Simulation summary

A carbon substitutional on nitrogen in AlN (charge 0, spin 1/2, about Cs symmetry, nucleus: Al with 4 N at 1.89 to 1.91 Å, 2.98 Å from the atom with the most spin) was studied in DD-PBE0 on HSE06 geometries (remark: the isotropic part lacks core polarization), where its a_iso(²⁷Al) equals 4.04 MHz and its ²⁷Al anisotropic hyperfine constant b (A∥ = a + 2b) equals 0.35 MHz. A vacancy of Al in alpha-Al2O3 in R-3c (charge 0, spin 3/2, about C3 symmetry, nucleus: Al with 6 O at 1.85 to 1.97 Å, 4.0 Å from the atom with the most spin, mean of 3 alike) was studied in DFT-HSE06 (remark: the ground state is unsure; the isotropic part lacks core polarization), where its a_iso(²⁷Al) equals 1.52 MHz and its ²⁷Al anisotropic hyperfine constant b (A∥ = a + 2b) equals 0.66 MHz. Within PBEsol on HSE06 geometries, a complex of an aluminum substitutional on silicon and the carbon vacancy in 4H-SiC (4H polytype, charge -2, spin 1/2, on the hexagonal site of Si and the quasi-cubic site of C, about Cs symmetry, nucleus: Al with 3 C at 2.05 to 2.11 Å and 1 Si at 2.64 Å, part of the defect, 2.74 Å from the atom with the most spin) (remark: the isotropic part lacks core polarization) is found to have an a_iso(²⁷Al) of -3.64 MHz and a ²⁷Al anisotropic hyperfine constant b (A∥ = a + 2b) of 4.05 MHz. A complex of a substitutional aluminum impurity and a substitutional aluminum impurity in Si (charge -1, spin 1/2, about D3d symmetry, nucleus: Al with 3 Si at 2.40 to 2.41 Å and 1 Al at 2.64 Å, part of the defect and with the most spin, mean of 2 alike) was studied in PBEsol on HSE06 geometries (remark: the isotropic part lacks core polarization), where its a_iso(²⁷Al) equals 44.1 MHz and its ²⁷Al anisotropic hyperfine constant b (A∥ = a + 2b) equals 27.0 MHz.